Ni3CoSi4 (R3, rhombohedral) by r2SCAN -> unit-cell edge length a 6.288 Å, unit-cell parameter c 7.639 Å
Mg2Pd3Zn (P4/mmm), (110) surface, 8.4 Å film by LDA -> work function φ 4.03 eV
Sr2MgZn (P4/mmm), (110) surface, 13.7 Å film by LDA -> work function φ 2.90 eV
Cu2Hf(11-20) surface (P6/mmm, hexagonal), thickness t = 8.4 Å by vdW-DF3-opt2 -> work function φ 4.50 eV
Cd4ZnS3Se2 (Immm, orthorhombic) by r2SCAN -> formation enthalpy -0.65 eV/atom
ZnHg2Cd3Te6 (Pm, monoclinic), neutral Cd_Te defect (site 1 of 6), 24-atom supercell by HSE12s -> calculated widest gap in the density of states around E_F 0.499 eV, calculated ε(lowest unoccupied) − ε(highest occupied) 0.499 eV
Ni3CuPt3Co (C2, monoclinic) by HSE06 -> net magnetization 0.74 μB per atom
Ga2MnSbO8 (Cmmm, orthorhombic), neutral V_O defect (next to 1 Ga, 1 Mn and 1 Sb), 24-atom supercell by HSE03 -> total magnetization of the cell 6 μB, highest spin moment of any atom 2.738 μB
Al2O3 (P21/c), (001) surface, 10.1 Å film by HSE12s -> conduction band minimum below the vacuum level 4.34 eV [expt.: Al2O3 (phase not stated): electron affinity 1.35 eV]
GaBPSb (Cm, monoclinic) by PBEsol -> mean density of states in a window of roughly ±0.4 eV centred on E_F 0.088 states/eV per atom
Ni3RhSe8 (P-3m1, trigonal), neutral Ni_i defect, 36-atom supercell, elemental reference states by HSE06+D3(BJ) (remark: doubtful: it includes the strain energy of another functional's geometry) -> formation enthalpy -0.33 eV
H6AlO4I (C2/c, monoclinic), Hg_Al defect, 1 of 4 replaced by HSE06 -> ΔE_sub 9.56 eV
In2AuPd8(110) surface (C2/m, monoclinic), thickness t = 7.7 Å by SG4 -> calculated E_gap 0.00 eV
Nb10Si6C (P-31m, trigonal), neutral C_i defect, 34-atom supercell, elemental reference states by r2SCAN -> formation enthalpy -0.44 eV
RhCu8 (I4/mmm), Li substituting for Cu (next to 10 Cu and 2 Rh), 1 in 24 by PBEsol -> mean density of states in a window of roughly ±0.4 eV centred on E_F 0.463 states/eV per atom
TaSi2 (P3_212, trigonal), Sr_Ta defect, 1 of 9 replaced by r2SCAN -> unit-cell edge length a 4.838 Å, unit-cell parameter c 6.702 Å, average bond length at the dopant site (10 nearest neighbors) 2.851 Å, relative change in volume per atom 4.685 %
V5Se2S2 (C2/m, monoclinic) by MACE-MPA-0 (machine-learned potential) -> maximum zone-centre vibrational frequency of the computational cell 288.4 cm^-1, mixing energy relative to V5Se4 and V5S4 in the I4/m structure 4.506 meV/atom
V4NbTi (F-43m, cubic), Zr_Nb defect, 1 of 4 replaced by r2SCAN+SOC -> ΔE_sub 0.46 eV
As2PS6 (P-31m, trigonal) by PBEsol+D3(BJ) (remark: doubtful: the cell and its end members may not have kept one structure) -> mixing energy relative to AsS2 and PS2 in the P-3m1 structure -11.57 meV/atom
TiHf3S4 (Fmm2, orthorhombic) by v2-sregTM -> calculated E_gap 0.00 eV
HgCdBeTe3(010) surface (Cm, monoclinic), thickness t = 10.9 Å by HISS+SOC -> conduction band minimum below the vacuum level 3.44 eV
YNb2Ge2 (Fmmm) by r2SCAN -> mean density of states in a window of roughly ±0.4 eV centred on E_F 0.307 states/eV per atom
Ga4Pt3PdLa3 (Imm2, orthorhombic) by HSE06 -> average volume per atom 21.4 Å³ per atom
Ir5Mo(100) surface (C2/m, monoclinic), thickness t = 12.2 Å by r2SCAN -> average nearest-neighbor distance 2.638 Å, height difference between the highest and lowest nuclei in the film 10.71 Å, shortest nearest-neighbor distance 2.561 Å
Sc5RuAu4 (P4/mmm) by SG4 (remark: doubtful: it includes the strain energy of another functional's geometry) -> formation enthalpy -0.75 eV/atom
AlZnAsSe(11-20) surface (R3m, rhombohedral), thickness t = 8.0 Å by HSE12s -> conduction band minimum below the vacuum level 3.56 eV
AuAg2Sn (P4/mmm), neutral Ag-on-Au antisite, 32-atom cell by vdW-DF-cx -> mean density of states in a window of roughly ±0.4 eV centred on E_F 0.302 states/eV per atom
ZnMgFe4Mn2N2 (I4/mmm, tetragonal) by PET-OMat-S (machine-learned potential) -> Hill shear modulus 57.13 GPa, Young's modulus (Voigt–Reuss–Hill average) 135.5 GPa, maximum zone-centre vibrational frequency of the computational cell 562.8 cm^-1, mixing energy relative to MnFe2ZnN and MnFe2MgN in the P4/mmm structure 3.480 meV/atom, Poisson's ratio (Voigt–Reuss–Hill average) 0.186, polycrystalline longitudinal elastic wave velocity v_l 4.689 km/s
Pt2S3Se (P2_1/m, monoclinic), atomically thin sheet, 1 layer thick by BEEF-vdW -> ionization energy 6.38 eV
Sr2Pd3CuSb4 (P-4m2) by BEEF-vdW -> mean density of states in a window of roughly ±0.4 eV centred on E_F 0.397 states/eV per atom
Sc4Os7Ge6 (Im-3m) by BEEF-vdW -> mean density of states in a window of roughly ±0.4 eV centred on E_F 0.733 states/eV per atom
W2SeTe3 (P2_1/m, monoclinic), atomically thin sheet, 2 layers thick by GW (G0W0 from PBEsol) -> calculated E_g^dir 1.528 eV